Computed values

Formula & Space group & System & Method & Remark & Result \\
\hline
Pd₇Ca₃P₂ & Cmmm & - & r2SCAN & - & interband ε_2 at 3 eV 9.2; interband ε_2 at 5 eV 4.4 \\
Mn₃NaRb₂F₁₂ & P1̄ & - & r2SCAN+U & - & formation energy per atom -2.96 eV atom⁻¹ \\
NiHfSc₂ & Cmcm & - & r2SCAN & - & mean Bader charge on scandium atoms 1.30 e; mean Bader charge on hafnium atoms -0.32 e; mean Bader charge on nickel atoms -2.28 e \\
Sn₂Se₃S & Pm & - & r2SCAN+rVV10 & - & conduction-band mass along the layers 0.38 m_0; DOS effective mass m_d* of the conduction band 1.4 m_0; effective density of states for electrons at T = 300 K 4e+19 per cm³; gap to the next-higher conduction band 0.06 eV; hole effective mass 0.85 m_0; in-plane m_h* 0.69 m_0 \\
InMn₂TlBr₈ & C2/m & - & r2SCAN+U+rVV10 & - & valence-band separation E_v1 − E_v2 within the VBM spin channel 0.04 eV \\
B1 potassium hydride & - & - & r2SCAN & - & DOS effective mass m_d* of the conduction band 1.4 m_0; effective density of states for electrons at T = 300 K 4.3e+19 per cm³; gap to the next-higher conduction band 3.53 eV; hole effective mass 1.7 m_0; hole density-of-states effective mass 8.2 m_0; valence band effective density of states N_v at 300 K 5.8e+20 per cm³ \\
Al₂ZnCu₅ & P4/mmm & - & r2SCAN & - & zz component of the Zn electric-field-gradient tensor in its principal axis system -0.26 ×10²¹ V/m²; asymmetry parameter η of the Zn EFG tensor 0.00; Zn NQCC (absolute value) 0.769 MHz; maximum zinc nuclear quadrupole resonance (NQR) frequency 0.231 MHz \\
BaCaIrGa & R3m & - & r2SCAN+rVV10 & - & perceptual lightness L* 73; CIELAB a* 1; CIELAB b* (+ yellow, − blue) -8; CIELAB chroma C* 8 \\
YbFrS₂ & R3̄m & - & r2SCAN+rVV10 & - & n(Yb 5d) per atom summed over filled states 1.9; n(Yb 4f) per atom summed over filled states 13.2; E_F-referenced center of mass of the occupied Yb 4f partial DOS -1.74 eV; n(S 3p) per atom summed over filled states 4.9; E_F-referenced center of mass of the occupied S 3p partial DOS -1.66 eV \\
Fe5Ni2Pt & I4/mmm & - & r2SCAN & - & average QTAIM atomic volume of Fe 10.9 Å3; average QTAIM atomic volume of Ni 11.9 Å3; average QTAIM atomic volume of Pt 19.1 Å3 \\
Y₃SiS₂ & Immm & - & r2SCAN & - & K_0 84 GPa \\
Ni2Ga & P-3m1 & - & r2SCAN & - & plasma energy ħω_p 4.67 eV; v_F,rms 4.70 ×10⁵ m/s; ρλ 11.0 ×10⁻¹⁶ Ω m²; minimum plasma frequency 3.48 eV; maximum plasma frequency 5.16 eV; resistivity–mean free path product along the best axis 9.11 ×10⁻¹⁶ Ω m² \\
CsAgCdCl4 & P21/m & - & r2SCAN+rVV10 & - & DOS effective mass m_d* of the conduction band 0.46 m_0; effective density of states for electrons at T = 300 K 7.8e+18 per cm³; gap to the next-higher conduction band 1.39 eV; hole effective mass 2.6 m_0; hole density-of-states effective mass 7.1 m_0; valence band effective density of states N_v at 300 K 4.8e+20 per cm³ \\
MgCu₆S₆ & R3̄m & - & r2SCAN & - & n(Cu 3d) per atom summed over filled states 9.7; E_F-referenced center of mass of the occupied Cu 3d partial DOS -2.26 eV; n(S 3p) per atom summed over filled states 4.9; E_F-referenced center of mass of the occupied S 3p partial DOS -4.12 eV \\
SnLiKSe₂ & C2/m & - & r2SCAN+rVV10 & - & electron effective mass m_e* along the b direction 0.17 m_0; electron effective mass along [101̄] 0.39 m_0; electron effective mass at 27° from c* 0.55 m_0 \\
In₂PdYb & Cmcm & - & r2SCAN & - & width of the hyperbolic frequency range 0.00 eV; average interband ε₂ between 800 and 2500 nm 40 \\
CaPtAu3 & Cmcm & - & r2SCAN & - & n(Pt 5d) per atom summed over filled states 9.2; E_F-referenced center of mass of the occupied Pt 5d partial DOS -2.94 eV; n(Au 5d) per atom summed over filled states 9.8; E_F-referenced center of mass of the occupied Au 5d partial DOS -4.45 eV \\
TmKCs₂F₆ & Fm3̄m & - & r2SCAN shifted to the HSE06 gap & 4f levels left out & long-wavelength refractive index 1.47; electronic dielectric constant 2.17; real refractive index (589 nm) 1.48; Abbe number (ν_d) 91; direct absorption onset at α = 1 μm⁻¹ 8.90 eV; computed onset–gap separation (E_onset − E_gap) 0.07 eV \\
IrRhCoTi & Pmmm & - & r2SCAN & - & real part of the dielectric constant at a wavelength of 633 nm 13; imaginary permittivity ε″ at 633 nm 37 \\
SnBa₂Rb₄Sb₄ & Cc & 121Sb Mössbauer parameters & r2SCAN+rVV10 & - & average isomer shift relative to InSb 0.53 mm/s \\
Cu₂Ca₅N₄ & P4/ncc & - & r2SCAN & - & N NQCC (absolute value) 1.33 MHz; maximum nitrogen nuclear quadrupole resonance (NQR) frequency 1.15 MHz \\
NiAg₄F₇ & P1̄ & - & r2SCAN+U & - & density of states at the Fermi level 0.45 per eV per atom \\
BaSrAu2 & Amm2 & - & r2SCAN & metallic, and in good metals electrons carry most of the heat & B/G 2.35; longitudinal speed of sound 2.69 km s⁻¹; transverse speed of sound 1.40 km s⁻¹; mean sound speed 1.57 km s⁻¹; Debye temperature T_D 148 K; κ_L,min 0.31 W m⁻¹ K⁻¹ \\
TiPdAs & Pnma & - & r2SCAN & - & closest Pd–As contact distance 2.46 Å; closest Ti–As contact distance 2.62 Å \\